{"compound": "titanium(III) nitride", "space_group": "Fm-3m", "system": "random substitution of titanium by molybdenum, 12.0 defects per 100 lattice sites, i.e. 24% of the Ti sublattice", "method": "PBEsol", "d_min(Mo–Mo) [Å]": 2.60, "minimum Mo–Ti nearest-neighbor distance [Å]": 2.70, "minimum Mo–N nearest-neighbor distance [Å]": 2.07, "d_min(Ti–Ti) [Å]": 2.84, "minimum Ti–N nearest-neighbor distance [Å]": 1.98, "d_min(N–N) [Å]": 2.77}
{"compound": "adsorbate-free Pt(111)", "system": "N atom (in C6H18N3Ti; bonded to 2 C and Ti, and to Pt of the surface; one of 2 alike) of the adsorbed product of the step Ti(NMe2)4 → Ti(NMe2)3* + NMe2*, adsorption density 0.94 nm⁻²", "method": "r²SCAN+rVV10", "remark": "the program warned about the relaxation's electronic state; the product may have lower forms", "N–C bond length [Å]": 1.47, "N–Ti bond length [Å]": 2.04, "r(N_ads–Pt_surf) [Å]": 2.16, "vertical position with respect to the top non-H surface atom prior to adsorption [Å]": 2.4}
{"compound": "an O vacancy with added N near the interface of amorphous Al2O3 on amorphous InGa3Zn2O8", "system": "1.2 Å into the amorphous Al2O3 from interface 1", "method": "TASK", "remark": "one site in one model; the glass itself may hold the carrier; the passivant doesn't stay bonded at the defect; includes a wider rearrangement of the stack; an unsure charge correction; the same calculation in HSE06 missed its lab check", "Et − Ev (+4/+1), a-InGa3Zn2O8 [eV]": 0.73}
{"compound": "MnCl2(10-14) slab", "system": "reaction Mn* + 2 Cl* + 2 CNCH3(g) → Mn vacancy + MnCl2(CNCH3)2(g) at a top Mn atom (originally bonded to 5 Cl), 1.58 nm² surface cell", "method": "ωB97M-V//r²SCAN+rVV10", "remark": "not checked against measurements", "overall reaction energy per removed atom [eV]": 1.43}
{"compound": "Fe on Ga's site with added H near the interface of Si3N4 on the polar faces of GaN", "system": "3.2 Å deep in GaN, interface 1, Ga-face (0001) GaN/Si3N4", "method": "TASK", "remark": "one site in one model; shallow levels aren't counted; its depth differs with its charge", "stable defect charge at EF − EV = 0, with EV that of GaN [e]": 1, "lowest-energy charge state with the Fermi level at the GaN CBM [e]": 0.00}
{"compound": "Al2SbAs", "space_group": "P-4m2", "system": "Sn on As's site, an ordered alloy", "method": "r²SCAN+rVV10 with HSE06 band edges", "remark": "this method missed its lab check", "lowest stable charge state [e]": -1}
{"compound": "interstitial H in amorphous In-W oxide (In:W = 14:1)", "system": "mean over 3 sites with 3 In around the site, Fermi level at the conduction band minimum, against ½H2", "method": "HSE06", "remark": "a learned potential made the glass; not checked against measurements; single trapped electrons weren't searched, and may be lower in hybrids", "formation energy E_form at net charge -1, using only hydride-type structures at net charge -1 [eV]": 1.47}
{"compound": "Al(CH3CH(CH2)CH3)3 adsorbed on Al-terminated RuAl(100) precovered with 1.2 dmbd per nm²", "system": "1.61 nm² cell, dmbd: 2,3-dimethylbutadiene", "method": "r²SCAN+rVV10//rev-vdW-DF2", "remark": "the same calculation in rev-vdW-DF2 missed its lab check on clean surfaces", "chemisorption or physisorption energy (negative if bound) [eV]": -1.16}